Simulation summary

At the r2SCAN with semicore states level, a Ga atom (bonded to 5 O at 1.89 to 2.06 Å) in a-InGaZnO4 (cooling rate 270 K/ps) (melt-quench model no. 2, without defects) (remark: such values missed their lab check; a learned potential made the glass) shows a quadrupole coupling C_Q of ⁷¹Ga of -23.0 MHz. According to optB88-vdW//r2SCAN+rVV10, bis(ethylcyclopentadienyl)ruthenium adsorbed on a full inhibitor layer of aniline (bound by aniline → C6H6N* + ½ H2; 1.9 per nm²) on bare Ru(0001) (1.57 nm² cell) (remark: not checked against measurements) has a molecular adsorption energy (negative if bound) of -1.16 eV. At the r2SCAN+rVV10 level, the TiC(100)-supported Ir_2 cluster (bare support) (most stable isomer not lying flat on the surface) shows a shortest Ir-Ir distance within the cluster of 2.28 Å, a shortest distance to a surface C atom of 2.03 Å, a net Bader charge on the cluster of -0.20 e, a net Hirshfeld spin moment on the cluster of 1.4 μB and an adhesion energy against the free cluster frozen in this shape (positive if bound) of 4.52 eV. According to r2SCAN molecular dynamics, one impact of a neutral 14.3 eV Xe atom on pristine Pt(111) (impact at 45° to the surface normal on a slab at 0 K, incoming line at perpendicular distances of 1.84 and 1.91 Å from two uppermost Pt atoms, depth positive below the highest host atom and negative above) (remark: one trajectory, not a mean) has a gain in potential energy (at 1.3 fs) of -0.06 eV, a gain in potential energy (at 16.5 fs) of -0.10 eV, a gain in potential energy (at 30.6 fs) of -0.11 eV, a gain in potential energy (at 44.8 fs) of 0.01 eV, a gain in potential energy (at 59 fs) of 0.50 eV and a gain in potential energy (at 73.8 fs) of 2.30 eV.